First-principles data

r2SCAN+rVV10 run on substrate-free ZrO2 film 5 cation layers thick, cut parallel to the (110) plane of the cubic Fm-3m crystal, bare slab, symmetry preserved (remark: not checked against measurements; keeps its phase only while its symmetry is held) finished: mean cation Bader charge in cation layer 1 (counted from the surface, mean of both faces) = 2.62 e, mean cation Bader charge in cation layer 2 (counted from the surface, mean of both faces) = 2.70 e, mean cation Bader charge in cation layer 3 (counted from the surface, mean of both faces) = 2.71 e
r2SCAN+rVV10 run on antipolar Pbca Hf0.5Zr0.5O2 (010) slab in vacuum (5 cation layers), indices based on a 10.0 × 5.2 × 5.1 Å unit cell, layered Hf/Zr ordering, bare surfaces (remark: not checked against measurements) finished: mean cation Bader charge in cation layer 1 (counted from the face with the higher vacuum level) = 2.58 e, mean cation Bader charge in cation layer 2 (counted from the face with the higher vacuum level) = 2.66 e, mean cation Bader charge in cation layer 3 (counted from the face with the higher vacuum level) = 2.67 e, mean cation Bader charge in cation layer 4 (counted from the face with the higher vacuum level) = 2.66 e, mean cation Bader charge in cation layer 5 (counted from the face with the higher vacuum level) = 2.58 e
r2SCAN+rVV10 run on free-standing (001) slab of monoclinic (P21/c) HfO2 with 3 cation layers, without adsorbed species (remark: not checked against measurements; it may have no barrier to the lower form; only metastable) finished: mean cation Bader charge in cation layer 1 (counted from the face with the higher vacuum level) = 2.59 e, mean cation Bader charge in cation layer 2 (counted from the face with the higher vacuum level) = 2.65 e, mean cation Bader charge in cation layer 3 (counted from the face with the higher vacuum level) = 2.57 e
r2SCAN+rVV10 run on unsupported (100) slab of rutile TiO2 (space group P42/mnm) containing 6 cation layers, (2×2) surface cell of 54 Å², 1 NH3 adsorbed per side (remark: not checked against measurements) finished: mean cation Bader charge in cation layer 1 (counted from the surface, mean of both faces) = 2.28 e, mean cation Bader charge in cation layer 2 (counted from the surface, mean of both faces) = 2.35 e, mean cation Bader charge in cation layer 3 (counted from the surface, mean of both faces) = 2.36 e